Simulation summary

Task: estimate the GGA-PBE result for a neutral V$_{\mathrm{Mn}}$ center in MnSe (manganese selenide) (space group R$\bar{3}$m) (28-atom supercell).
Answer: mean outward displacement of first-shell atoms from the defect site 0.102 Å and maximum host-atom displacement 0.115 Å

Q: What does GGA-PBEsol give for a neutral V$_{\mathrm{Al}}$ center (site 2 of 2) in Al$_3$BN$_4$ (space group P$\bar{4}$2m) (biaxially strained by +2.4% in the (001) plane, cell of 32 atoms)?
A: The mean outward displacement of first-shell atoms from the defect site is 0.190 Å and the maximum host-atom displacement is 0.209 Å.

Task: estimate the GGA-PBE result for a neutral V$_{\mathrm{Ge}}$ center (next to 3 Ge and 1 Sn) in GeSn (space group P3m1) (32-atom supercell).
Answer: mean outward displacement of first-shell atoms from the defect site -0.532 Å and maximum host-atom displacement 2.072 Å

Task: estimate the GGA-PBEsol result for a neutral v$_{\mathrm{V}}$ center in HfN$_2$V (space group P3m1) (biaxially strained by +2.4% in the (0001) plane, cell of 36 atoms).
Answer: mean outward displacement of first-shell atoms from the defect site 0.142 Å and maximum host-atom displacement 0.173 Å

Q: What does PBE+D3(BJ) give for a neutral Se$_{\mathrm{Mo}}$ center (site 2 of 2) in Mo$_3$Se$_8$W (space group P$\bar{6}$m2) (36-atom supercell)?
A: The mean outward displacement of first-shell atoms from the defect site is 0.141 Å and the maximum host-atom displacement is 0.192 Å.

Task: estimate the GGA-PBE result for a neutral V$_{\mathrm{N}}$ center (site 1 of 6) in AlIn$_5$N$_6$ (space group P3m1) (36-atom supercell).
Answer: mean outward displacement of first-shell atoms from the defect site 0.170 Å and maximum host-atom displacement 0.365 Å

Q: What does GGA-PBEsol give for a neutral V$_{\mathrm{Al}}$ center in AlAs$_2$Ga$_2$P (space group P3m1) (24-atom supercell)?
A: The mean outward displacement of first-shell atoms from the defect site is -0.223 Å and the maximum host-atom displacement is 0.238 Å.

Task: estimate the rVV10 result for a neutral V$_{\mathrm{Te}}$ center (site 2 of 4) in Mo$_3$Te$_8$W (space group P$\bar{6}$m2) (36-atom supercell).
Answer: mean outward displacement of first-shell atoms from the defect site 0.478 Å and maximum host-atom displacement 1.778 Å

Task: estimate the GGA-PBE result for a neutral V$_{\mathrm{W}}$ center (site 1 of 2) in N$_2$RuW (space group P3m1) (32-atom supercell).
Answer: mean outward displacement of first-shell atoms from the defect site 0.005 Å and maximum host-atom displacement 0.474 Å

Q: What does GGA-PBEsol give for a neutral V$_{\mathrm{Al}}$ center in fluorite-type platinum dialuminide (24-atom supercell)?
A: The mean outward displacement of first-shell atoms from the defect site is 0.061 Å and the maximum host-atom displacement is 0.061 Å.

Task: estimate the GGA-PBEsol result for a neutral C$_{\mathrm{N}}$ center in CNNbTa (space group R3m) (28-atom supercell).
Answer: mean outward displacement of first-shell atoms from the defect site -0.047 Å and maximum host-atom displacement 0.050 Å

Task: estimate the GGA-PBEsol result for a neutral Sc$_{\mathrm{Al}}$ center in AlInN$_4$Sc$_2$ (space group P3m1) (32-atom supercell).
Answer: mean outward displacement of first-shell atoms from the defect site 0.107 Å and maximum host-atom displacement 0.144 Å

Q: What does r²SCAN+D3(BJ) give for a neutral Nb vacancy in NbSnS4 (space group P3m1) (24-atom cell)?
A: The mean outward displacement of first-shell atoms from the defect site is -0.027 Å and the maximum host-atom displacement is 0.506 Å.

Task: estimate the GGA-PBE result for a neutral V$_{\mathrm{C}}$ center (3-fold site) in Al$_3$C$_3$Sc (space group P6$_3$/mmc) (56-atom supercell).
Answer: mean outward displacement of first-shell atoms from the defect site 0.101 Å and maximum host-atom displacement 0.224 Å

Task: estimate the GGA-PBEsol result for a neutral S$_{\mathrm{Hg}}$ center in HgS$_4$Zn$_3$ (space group P$\bar{4}$m2) (biaxially strained by +1.2% in the (001) plane (ordered-cell indices), supercell of 32 atoms).
Answer: mean outward displacement of first-shell atoms from the defect site -0.043 Å and maximum host-atom displacement 0.532 Å

Q: What does GGA-PBEsol give for a neutral Sn vacancy (site 2 of 3) in Sn3Ge5 (space group P3m1) (32-atom cell)?
A: The mean outward displacement of first-shell atoms from the defect site is -0.510 Å and the maximum host-atom displacement is 0.516 Å.

Q: What does GGA-PBEsol give for a neutral Ni-on-Fe antisite in L10 NiFe (space group P4/mmm) (32-atom cell)?
A: The mean outward displacement of first-shell atoms from the defect site is -0.009 Å and the maximum host-atom displacement is 0.022 Å.

Task: estimate the GGA-PBEsol result for a neutral Ga vacancy in GaAlP2 (space group R3m) (under +4.5% of biaxial strain in the (0001) plane ({111} on the underlying cubic axes), 28-atom cell).
Answer: mean outward displacement of first-shell atoms from the defect site 0.100 Å and maximum host-atom displacement 0.182 Å

Q: What does GGA-PBE give for a neutral N vacancy (site 1 of 2) in Zr4CN3 (space group Pmmm) (32-atom cell)?
A: The mean outward displacement of first-shell atoms from the defect site is 0.070 Å and the maximum host-atom displacement is 0.091 Å.

Q: What does r²SCAN give for a neutral Ti vacancy in TiNb2TaC4 (space group P2/m) (32-atom cell)?
A: The mean outward displacement of first-shell atoms from the defect site is 0.065 Å and the maximum host-atom displacement is 0.087 Å.

Task: estimate the GGA-PBE result for a neutral V$_{\mathrm{N}}$ center (site 2 of 4) in HfN$_3$Ti$_2$ (space group P2/m) (24-atom supercell).
Answer: mean outward displacement of first-shell atoms from the defect site 0.024 Å and maximum host-atom displacement 0.058 Å

Task: estimate the GGA-PBEsol result for a neutral Y vacancy (site 1 of 2) in Y2ScGaN4 (space group R3m) (32-atom cell).
Answer: mean outward displacement of first-shell atoms from the defect site 0.146 Å and maximum host-atom displacement 0.155 Å

Q: What does GGA-PBE give for a neutral Ge$_{\mathrm{Al}}$ center in AlGeNa (space group P4/nmm) (24-atom supercell)?
A: The mean outward displacement of first-shell atoms from the defect site is 0.035 Å and the maximum host-atom displacement is 0.058 Å.

Q: What does r²SCAN give for a neutral V$_{\mathrm{S}}$ center (site 1 of 2) in Cd$_2$SSe (space group R3m) (32-atom supercell)?
A: The mean outward displacement of first-shell atoms from the defect site is -0.214 Å and the maximum host-atom displacement is 0.732 Å.